Br6OSr4 (P63mc, hexagonal) was studied in r2SCAN+rVV10, where its Sr root mean square displacement (1D RMSD) at 298 K equals 0.119 angstrom, its O root mean square displacement (1D RMSD) at 298 K equals 0.105 angstrom and its Br root mean square displacement (1D RMSD) at 298 K equals 0.130 angstrom.
Mn2S4Sr (Fdd2, orthorhombic) was studied in r²SCAN, where its Sr root mean square displacement (1D RMSD) at 298 K equals 0.113 angstrom, its Mn root mean square displacement (1D RMSD) at 298 K equals 0.104 angstrom and its S root mean square displacement (1D RMSD) at 298 K equals 0.109 angstrom.